First-principles data

zircon-type ScPO4 in I41/amd by r2SCAN meta-GGA => bulk modulus B 171 GPa
AlCa2GeO6 in #14 by r2SCAN+rVV10, from the Fermi surface => average plasma frequency 2.03 eV
CdKBr3 in #148 by r2SCAN+rVV10 => density ρ 3.95 g/cm3, cohesive energy 2.72 eV/atom
NaAlTe2 in I4/mcm by r2SCAN meta-GGA => heat of formation -0.83 eV/atom
ordered Mg0.25Zn0.75O in #221 by r2SCAN meta-GGA => density ρ 6.14 g/cm3, signed distance to the hull of all other phases (positive above) 74 meV atom⁻¹, cohesive energy 4.08 eV/atom
TaHfSrTlO6 in #129 by DD-RSH-CAM with spin-orbit coupling => calculated band-gap energy 3.89 eV
Rb4O in P2/c by optB86b-vdW => density ρ 2.29 g/cm3, signed distance to the hull of all other phases (positive above) 0 meV atom⁻¹, density of states at the Fermi level 0.43 per eV per atom
SnGe2Si in I-42d by DD-r2SCANH with spin-orbit coupling => calculated band-gap energy 0.82 eV